Computed values

RPBE predicts that the MoNaO$_{2}$ (11$\bar{2}$0) surface (space group R$\bar{3}$m, No. 166) (4.2 Å film) (remark: doubtful: it includes the strain energy of another functional's geometry) has a specific surface energy of 1.0 J/m^2. PET-OMat-S+D3(BJ) (machine-learned potential) predicts that the (11-20) surface of NaCaLaI6 (space group P312) (11.9 Å film) has a specific surface energy of 0.3 J/m^2. vdW-DF-cx predicts that the MoSi2-type AlAu$_{2}$ (001) surface (13.1 Å film) has a specific surface energy of 1.8 J/m^2. BLYP gives the NiFeB$_{2}$ (010) surface (space group Pmn2$_{1}$, No. 31) (10.2 Å film) a specific surface energy of 1.8 J/m^2.